According to MS2, LiCo3C [Pm-3m] (spins ferromagnetic) has a magnetic moment of 0.94 Bohr magnetons per atom.

In experiments on GaMn3 (cubic D0_3, Fm-3m), the saturation moment per atom is 0.133 μB (film, 300 K, on V-buffered MgO, possible atomic disorder). At the WC level, cubic GaMn3 [Fm-3m] (antiferromagnetic order between adjacent (110) planes) shows a magnetic moment of 0.00 Bohr magnetons per atom.

At the PBE+U level, CrLi3Na2F8 [R-3m] shows a magnetic moment of 0.21 Bohr magnetons per atom.

At the PBEsol level, FeSeO4 [Cmcm] (remark: not the ground state) shows a magnetic moment of 0.35 Bohr magnetons per atom.

According to r2SCAN, VTiO4 [Pmn21] has a magnetic moment of 0.17 Bohr magnetons per atom.

At the PBEsol level, InAsNi2O6 [R3] (same cell size and shape as InSbNi2O6) shows a magnetic moment of 0.00 Bohr magnetons per atom.

According to PBEsol, VO2 [I4/mmm] (under biaxial strain of +1% in the (100) plane) has a magnetic moment of 0.32 Bohr magnetons per atom.

At the LAK level, Ni3Ta [I4/mmm] (same cell size and shape as TaPd3) shows a magnetic moment of 0.00 Bohr magnetons per atom.

According to PBE, Cu5Ag2Co [P3m1] has a magnetic moment of 0.20 Bohr magnetons per atom.

At the PBE level, MnAuP [P-62m] (same cell size and shape as CuMnP) shows a magnetic moment of 0.47 Bohr magnetons per atom.

At the r2SCAN+D3(BJ)-ATM level, GaTiLa2O6 [P4/mmm] (at p = 15 GPa) shows a magnetic moment of 0.07 Bohr magnetons per atom.

According to r2SCAN, AlCo3 [P-3m1] has a magnetic moment of 0.00 Bohr magnetons per atom.

At the PBEsol level, Co3Ir [R-3m] shows a magnetic moment of 1.37 Bohr magnetons per atom.

At the PBEsol level, B2 NiMn (same cell size and shape as MnZn) shows a magnetic moment of 2.22 Bohr magnetons per atom.

According to LDA, AgCo [P63/mmc] has a magnetic moment of 0.81 Bohr magnetons per atom.

At the PBE level, TiTaNb2Co8 [P3m1] shows a magnetic moment of 0.25 Bohr magnetons per atom.